Computed values

The (100) surface of PdAg5 in Cmmm (4.0 Å film) was studied in vdW-DF2 (remark: doubtful), where its DOS near E_F (about ±0.2 eV) equals 0.310 states/eV per atom.
the ZrS2 (100) surface in No. 11 (14.4 Å thick film) was studied in hybrid DFT (HSE06), where its average nearest-neighbour interatomic distance equals 2.549 Å, its film thickness measured between the outermost atomic centers equals 12.46 Å and its minimum interatomic distance equals 2.481 Å.
the KNaSmNbO5 (100) surface in No. 129 (5.6 Å thick film) was studied in DFT (r2SCAN), where its total magnetic moment per atom equals 0.6 μB/atom.
the Cr3CN (110) surface in No. 63 (7.9 Å thick film) was studied in PET-OMat-S (machine-learned potential), where its E_surf equals 2.5 J m-2.